Computed values

Fe₄Co₃Pt₂ (Imm2, no. 44) by EAM (force field) → polycrystalline shear modulus in the Voigt-Reuss-Hill approximation 43.28 GPa, modulus of elasticity (Hill average) 119.9 GPa, ν (Hill average) 0.385, speed of sound (longitudinal, polycrystalline) 4.316 km/s, polycrystalline transverse sound velocity 1.867 km/s, Debye temperature from elastic constants 276.3 K
SrMoF₆ (R3̄, no. 148) by CHGNet 0.3.0 (machine-learned potential) → polycrystalline shear modulus in the Voigt-Reuss-Hill approximation 8.63 GPa, modulus of elasticity (Hill average) 22.02 GPa, elastic stiffness coefficient c11 28.56 GPa, elastic stiffness coefficient c12 2.60 GPa, elastic stiffness coefficient c13 16.78 GPa, elastic stiffness coefficient c33 25.76 GPa
SrRh₂SiGe (Fmm2, no. 42), Fmm2 ordering by MACE-MPA-0 (machine-learned potential) → polycrystalline shear modulus in the Voigt-Reuss-Hill approximation 47.15 GPa, modulus of elasticity (Hill average) 117.0 GPa, maximum zone-centre phonon frequency ω_max of the modelled cell 318.6 1/cm, total energy with respect to the I4mm-ordered phase -6.511 meV atom⁻¹, ν (Hill average) 0.240, speed of sound (longitudinal, polycrystalline) 4.476 km/s
Rb₃VCO₈ (Cm, no. 8) by PET-MAD-S 1.6 (machine-learned potential) → polycrystalline shear modulus in the Voigt-Reuss-Hill approximation 12.23 GPa, modulus of elasticity (Hill average) 32.23 GPa, ν (Hill average) 0.318, speed of sound (longitudinal, polycrystalline) 3.641 km/s, polycrystalline transverse sound velocity 1.883 km/s, Debye temperature from elastic constants 246.2 K
AgGaTe₂ (I4̄2d, no. 122) by DFT-LDA → polycrystalline shear modulus in the Voigt-Reuss-Hill approximation 18.88 GPa, modulus of elasticity (Hill average) 51.08 GPa, elastic stiffness coefficient c11 75.45 GPa, elastic stiffness coefficient c12 51.15 GPa, elastic stiffness coefficient c13 49.76 GPa
Ir₅Ge (C2/m, no. 12) by PET-MAD-S 1.6 (machine-learned potential) → polycrystalline shear modulus in the Voigt-Reuss-Hill approximation 121.7 GPa, modulus of elasticity (Hill average) 316.5 GPa, ν (Hill average) 0.300, speed of sound (longitudinal, polycrystalline) 4.611 km/s, polycrystalline transverse sound velocity 2.463 km/s, Debye temperature from elastic constants 337.8 K
MgCdS₂ (P3̄m1, no. 164) by MACE-MPA-0 (machine-learned potential) → polycrystalline shear modulus in the Voigt-Reuss-Hill approximation 22.24 GPa, modulus of elasticity (Hill average) 60.73 GPa, elastic stiffness coefficient c11 108.0 GPa, elastic stiffness coefficient c12 60.52 GPa, elastic stiffness coefficient c13 44.26 GPa, elastic stiffness coefficient c33 168.2 GPa
MnNi₇ (R3̄m, no. 166) by DFT (r2SCAN) (remark: doubtful) → polycrystalline shear modulus in the Voigt-Reuss-Hill approximation 96.13 GPa, modulus of elasticity (Hill average) 248.2 GPa, elastic stiffness coefficient c11 351.5 GPa, elastic stiffness coefficient c12 134.8 GPa, elastic stiffness coefficient c13 107.2 GPa, elastic stiffness coefficient c33 381.0 GPa
MnIrCoPb (F4̄3m, no. 216) by PET-OMat-S (machine-learned potential) → polycrystalline shear modulus in the Voigt-Reuss-Hill approximation 47.10 GPa, modulus of elasticity (Hill average) 127.3 GPa, elastic stiffness coefficient c11 178.9 GPa, elastic stiffness coefficient c12 124.6 GPa, elastic stiffness coefficient c44 68.12 GPa, ν (Hill average) 0.351
Ga6NP4As (P3m1) by DFT (r2SCAN) → polycrystalline shear modulus in the Voigt-Reuss-Hill approximation 51.49 GPa, modulus of elasticity (Hill average) 129.9 GPa, elastic stiffness coefficient c11 159.1 GPa, elastic stiffness coefficient c12 63.51 GPa, elastic stiffness coefficient c13 43.18 GPa, elastic stiffness coefficient c33 197.9 GPa
GeSi7 (P-4m2) by PET-OMAD-S (machine-learned potential) → polycrystalline shear modulus in the Voigt-Reuss-Hill approximation 49.33 GPa, modulus of elasticity (Hill average) 124.0 GPa, elastic stiffness coefficient c11 158.2 GPa, elastic stiffness coefficient c12 36.10 GPa, elastic stiffness coefficient c13 61.11 GPa, elastic stiffness coefficient c33 132.4 GPa
CoRhAl₆ (R3m, no. 160) by SevenNet-0 (machine-learned potential) → polycrystalline shear modulus in the Voigt-Reuss-Hill approximation 28.05 GPa, modulus of elasticity (Hill average) 76.45 GPa, elastic stiffness coefficient c11 156.8 GPa, elastic stiffness coefficient c12 95.75 GPa, elastic stiffness coefficient c13 62.37 GPa, elastic stiffness coefficient c33 109.2 GPa
VAs (I4₁md, no. 109) by DFT (r2SCAN) → polycrystalline shear modulus in the Voigt-Reuss-Hill approximation 93.06 GPa, modulus of elasticity (Hill average) 233.9 GPa, elastic stiffness coefficient c11 267.2 GPa, elastic stiffness coefficient c12 143.3 GPa, elastic stiffness coefficient c13 104.5 GPa, elastic stiffness coefficient c33 220.5 GPa
LaPt₄AuGa₂ (R3̄m, no. 166) by PET-OMat-S (machine-learned potential) → polycrystalline shear modulus in the Voigt-Reuss-Hill approximation 29.22 GPa, modulus of elasticity (Hill average) 81.05 GPa, elastic stiffness coefficient c11 184.9 GPa, elastic stiffness coefficient c12 124.1 GPa, elastic stiffness coefficient c13 85.31 GPa, elastic stiffness coefficient c33 142.2 GPa
Hg₄Se₂STe (I4̄2m, no. 121) by PET-OMat-S (machine-learned potential) → polycrystalline shear modulus in the Voigt-Reuss-Hill approximation 13.43 GPa, modulus of elasticity (Hill average) 36.25 GPa, elastic stiffness coefficient c11 49.93 GPa, elastic stiffness coefficient c12 35.93 GPa, elastic stiffness coefficient c13 35.29 GPa, elastic stiffness coefficient c33 49.30 GPa
Ca₄N₂HBr (R3̄m, no. 166) by DFT (r2SCAN) → polycrystalline shear modulus in the Voigt-Reuss-Hill approximation 40.45 GPa, modulus of elasticity (Hill average) 98.28 GPa, elastic stiffness coefficient c11 135.9 GPa, elastic stiffness coefficient c12 36.59 GPa, elastic stiffness coefficient c13 24.13 GPa